Computed values

With RPBE, we obtain for a 3-atom Pt cluster on the bare RuO2(110) surface (lowest-energy isomer identified, without surface reaction) (remark: the same calculation in r2SCAN+rVV10 missed its lab check; the slab's magnetism may be an artefact) an energy gain per atom on clustering of isolated adatoms (positive if clustering is favourable) of 0.77 eV, a reaction energy for cluster(N) → cluster(N−1) + isolated adatom, all adsorbed of 1.09 eV, a formation energy per atom relative to the bulk metal of 1.45 eV and an average energy per atom needed to remove all atoms of the cluster from the surface to vacuum as free atoms of 3.38 eV.
With ωB97M-V/SMD//B3LYP-D4, we obtain for the second TS in the cleavage of the Si-N bond of Si(NH2)(OH)2-N(SiH3)2 by HF2⁻ with NH4⁺ in water (cluster model of Si₃N₄) (3 further explicit waters, etchant at 1 mol/L, its parts already together, associative path; at this point: Si-F forms) a Wiberg bond index of the Si–N bond to the leaving group of 0.63, an intrinsic atomic orbital partial charge on the central silicon atom of 1.83 e, a partial charge on the leaving nitrogen from intrinsic atomic orbital analysis of -1.34 e and a Si-F Wiberg bond order (forming bond) of 0.14.
With r2SCAN with half a core hole, we obtain for an O atom (neighbours Zn at 1.99 Å (which has 4 O), Zn at 2.07 Å (4 O), In at 2.10 Å (5 O), In at 2.11 Å (5 O)) in amorphous In-Zn oxide (In:Zn = 1:2) (defect-free, quenched sample 6, 1 eV broadening, energy scale calibrated to ZnO's measured peak) (remark: such values missed their lab check; a learned potential made the glass) an O K-edge onset energy (σ = 0.25 Mb) of 531.72 eV, a spectral centroid E_c of the oxygen K-edge absorption in the range 528 to 548 eV of 538.69 eV, an E_peak (O K-edge XAS, peak 1 of 3) of 533.5 eV, an O K-edge NEXAFS peak energy (2nd peak out of 3) of 535.1 eV and a position of the 3rd of 3 oxygen K-edge X-ray absorption peaks of 538.1 eV.
Calculations on wurtzite GaN with Sr on 8.33% of the cation sites and Si on 8.33% of the cation sites (stress-free, one quasi-random Ga40Sr4Si4N48 cell, lowest unconstrained path found for polarization reversal in 48 formula units) with r2SCAN+rVV10 yield a volume per cation site (TS) of 23.95 Å³, an axial ratio c/a at the transition state of 1.643 and a calculated bandgap energy (at the transition state) of 1.61 eV.
With binary-encounter-Bethe (BEB) theory on Hartree-Fock orbitals with an ωB97M-V threshold, we obtain for gaseous GeF(NH2) (name: amidofluorogermanium) (remark: this method missed its lab check) a σ_max (total electron-impact ionization) of 6.44 Å².
With HSE06 hybrid DFT, we obtain for interstitial H next to Ti at the Hf position (H_i–Ti_Hf) in ferroelectric orthorhombic hafnium oxide (charge +2, spin 1/2, about C1 symmetry, nucleus: Ti with 7 O at 1.89 to 2.43 Å and 1 H at 2.33 Å, part of the defect, 2.07 Å from the atom with the most spin) (remark: transition-metal guests' couplings missed their lab check; much of the isotropic part may be the PAW potential's error; the electron may be partly the host's own; the orbital term is left out, and may be large) a principal value of A(⁴⁷Ti) with the smallest magnitude of 4.21 MHz, a ⁴⁷Ti hyperfine matrix eigenvalue with the second-largest absolute value of 4.69 MHz, a largest-magnitude principal value of the ⁴⁷Ti hyperfine tensor of 5.18 MHz and a core-polarization (CP) term of the ⁴⁷Ti contact hyperfine interaction of -2.41 MHz.
Calculations on a Ga atom (with a share of the trapped electrons; neighbours O at 1.83, 2.02 and 2.05 Å; nearest metal Zn at 2.37 Å; 1.56 Å from the defect) at an O vacancy holding one H (charge -1; as H on metal; the missing O was bonded to 2 Ga and 1 Zn; nearest metals Ga at 1.6 Å, Zn at 1.7 Å, Ga at 1.9 Å, Ga at 2.9 Å and Zn at 3.4 Å) in non-crystalline In–Ga–Zn oxide with [In]:[Ga]:[Zn] = 1:3:2 with r2SCAN meta-GGA (remark: such values missed their lab check; a learned potential made the glass; it may ionize in a larger cell; metals trap two of the electrons, and in HSE06 such forms are almost never as stable as charge +1) yield a NQCC C_Q for Ga-71 of -43.1 MHz and a η_Q of 0.17.
With r2SCAN on HSE06 geometries, we obtain for Hg at the Ga position (HgGa) in GaN (gallium nitride) (charge +1, spin 1, about Cs symmetry, nucleus: Hg with 4 N at 2.12 to 2.29 Å, part of the defect, 2.28 Å from the atom with the most spin) a net spin within the atom's Voronoi cell of 0.139 electrons.